First-principles data

- one added water molecule (whole or as two hydroxyls) in amorphous In-Ga oxide (In:Ga = 1:2): HISS (remark: a learned potential made the glass; not checked against measurements, and a related check on crystals missed) standard deviation over sites beside voids of the energy as two hydroxyls less that as the whole molecule 0.52 eV
- amorphous InGaZnO$_4$ with one added water molecule (intact or forming two hydroxyl groups): HISS (remark: a learned potential made the glass; not checked against measurements, and a related check on crystals missed) standard deviation over sites beside voids of the energy as two hydroxyls less that as the whole molecule 0.29 eV
- one added water molecule (whole or as two hydroxyls) in amorphous In-Ga-Zn oxide (In:Ga:Zn = 3:1:1): HSE06 (remark: a learned potential made the glass; not checked against measurements, and a related check on crystals missed) standard deviation over sites beside voids of the energy as two hydroxyls less that as the whole molecule 0.29 eV